Computed values

Calculations on MgSiZn (space group F-43m, #216) with r2SCAN+D4 (remark: doubtful) yield a mixing enthalpy with respect to Fm-3m Mg2Si and Fm-3m Zn2Si of -10.01 meV atom⁻¹.